Simulation summary

Crystal; Symmetry; System; measured; Theory; Remark; Result
CoPtGeSi; Pmc21, No. 26; -; -; LDA; -; computed energy gap 0.00 eV
K2MoOCl5; I4mm; -2% uniaxial strain along [100]; -; revTPSS; -; magnetic moment per atom 0.11 μ_B/atom
Ba2Sc3GaO8; P3; on the lattice of Ba2Al3GaO8; -; HSE06; -; computed energy gap 4.83 eV
TiPdSi; Pnma, No. 62; -; -; PBEsol; -; enthalpy of formation -0.93 eV atom⁻¹
chalcopyrite copper aluminum selenide; I-42d, No. 122; -; a = 5.617, c = 10.92 Å (chalcopyrite, 298 K), density 4.7 g/cm³ (chalcopyrite); PBEsol; -; "length of lattice vector a 5.554 Å; c-axis length 11.03 Å; theoretical density 4.852 g/cm³; ⟨dNN⟩ 2.395 Å"
Al7Sb5As2; R3m; +2% biaxial strain in the (0001) plane, other dimensions held; -; HSE06; -; computed energy gap 1.01 eV
AlPSe; P21/m, No. 11; -; -; r2SCAN+D3(BJ); -; avg. NN distance at the P site (3 neighbors) 2.325 Å
Fe6PtNi; P4/mmm, No. 123; P4/mmm order with 33% unlike pairs; -; r2SCAN; doubtful: it relaxed to a cell whose proportions differ from the given one's by over 8%; average volume per atom 12.3 Å3/atom
Li14P2N6O3; P-3, No. 147; +2.4% biaxial strain in the (0001) plane, other dimensions held; -; PET-OMat-S (machine-learned potential); -; "strain energy 6.417 meV/atom; average of the two in-plane principal stresses (tension taken as positive) 4.434 GPa"
Na2GeMoN4; I-4; -; -; r2SCAN; -; electron effective mass 0.68 m₀
C4Cl6Ge2O4Ru; P21/c, No. 14; at 4 GPa; -; optB88-vdW; doubtful; directional harmonic mean hole mass ⟨1/mh*⟩⁻¹ 3.772 m₀
Ba6Bi3N2; I4/mmm; +2% uniaxial strain along [110]; -; HSE06; doubtful: it relaxed to a cell whose proportions differ from the given one's by over 8%; computed energy gap 0.00 eV
BaLi4Bi2; R-3m, No. 166; -; -; r2SCAN+rVV10; -; average volume per atom 26.0 Å3/atom
V5Ta; P-62m, No. 189; -; -; r2SCAN; -; average volume per atom 14.5 Å3/atom
BeMg2SeTe2; Imm2; -2.4% biaxial strain in the (010) plane; -; HSE06; -; "computed lowest direct bandgap 2.229 eV; median energy of optical excitations 6.328 eV; strain energy 7.987 meV/atom; average of the two in-plane principal stresses (tension taken as positive) -1.960 GPa"
Ca3Sc2O6; I4/mmm, No. 139; -; -; LAK; doubtful: it includes the strain energy of another functional's geometry; enthalpy of formation -3.37 eV atom⁻¹